DFT results

Task: estimate the ωB97M-V/SMD//B3LYP-D4 with no outer waters result for [Sb(HPO4)(OH)2(H2O)]⁻(aq) (seesaw, singlet, ligand bound by 1 phosphoryl O, protonated at phosphoryl O; ligand, in any protonation state: phosphate).
Answer: Wiberg bond order from Sb to the ligand's phosphoryl O 0.55, lowest Sb–OH Wiberg bond index 0.65, highest WBI among the Sb–OH bonds 0.75 and Sb–OH₂ bond order (Wiberg) 0.16